Simulation summary

Compound	Space group	Case	Functional	Remark	Result	experiment
N4OSTi4	Cm	-	MACE-MPA-0 (machine-learned potential)	-	incompressibility 53 GPa	-
Al2As3Ga2Sb	R3m	neutral As vacancy (V_As) (next to 4 Al), 32-site supercell, all Δμ = 0 relative to the elemental phases	SevenNet-l3i5+D3(BJ) (machine-learned potential)	-	formation enthalpy 3.48 eV	-
zinc-blende aluminum nitride(110) surface	-	10.8 Å thick	DFT (PBEsol)	-	ionization potential (IP) 5.64 eV	AlN (P63mc): ionisation energy = 9.5 eV (air-exposed epitaxial film, unchanged after sputter and anneal, synchrotron ARUPS)
Ga2In6SSe6Te	-	free-standing 2D crystal	hybrid DFT (HSE06)	doubtful: it includes the strain energy of another functional's geometry	alloy formation energy referenced to the corresponding In3GaSe3S and In3GaSe3Te sheets -1.340 meV atom⁻¹	-
Ge4S2SeTe	Pm	-	rev-vdW-DF2	-	Hill-averaged shear modulus GH 19.49 GPa; Young's modulus (Voigt–Reuss–Hill average) 47.92 GPa; Poisson's ratio (Voigt–Reuss–Hill average) 0.229	-
magnesium oxide(110) surface	Fm-3m	13.5 Å thick	LAK	-	EA 2.44 eV	MgO (rocksalt, Fm-3m): electron affinity = 0.85 eV (300 K)
Ca4Hf3O12Sn	P-1	-	DFT-LDA	-	average bond length from Hf to its 6 closest atoms 2.055 Å	-
PbSnTe2	-	(110)-oriented film, thickness ≈ 10 Å, indexed as {100} in the underlying cubic cell, Pt substituted for the outermost Sn	DFT (PBEsol)	doubtful	density of states within about 0.2 eV of the Fermi energy 0.672 states/eV per atom	-
Al2N3Sc	P-3m1	neutral interstitial H (H_i), 36-site supercell	DFT (PBE)	-	maximum host-atom displacement 0.075 Å	-
HfZr3	P63/mmc	-	DFT-LDA	-	density of states within about 0.2 eV of the Fermi energy 0.960 states/eV per atom	-
CuPt-ordered AsIn2P	R3m	Ge incorporated on the In sublattice (Ge_In) (next to 3 As and 1 P), substituted fraction x = 1/14	DFT (PBEsol)	-	theoretical energy of the lowest unoccupied state relative to the highest occupied state 0.000 eV	-
B2 RhY	Pm-3m	Ir incorporated on the Rh sublattice (Ir_Rh), 12.5% Ir substitution	DFT (PBEsol)	-	unit cell dimension a 3.382 Å; doped-site bond distance d_avg, averaged over the 8 nearest neighbours 2.922 Å; volumetric strain based on volume per atom -0.051 %	-
InSn	-	(010)-oriented film, thickness ≈ 10 Å, indexed as {110} in the underlying cubic cell, Tl substituted for the outermost In	WC	-	theoretical energy gap 0.00 eV	-
Pt2Mo-type Ni2V(010) surface	Immm	8.9 Å thick	DFT (PBE)	-	density of states within about 0.2 eV of the Fermi energy 1.331 states/eV per atom	-
Ca2PtZn(010) surface	Amm2	8.5 Å thick	BLYP	-	electron work function 1.65 eV	-
zinc-blende MgSe	F-43m	(110) surface, 4.2 Å film	DFT (PBE)	-	EA 3.31 eV	-